Computed values

compound	space group	theory	atomic volume [Å³/atom]
orthorhombic AuPd4	Immm, #71	EAM (force field)	15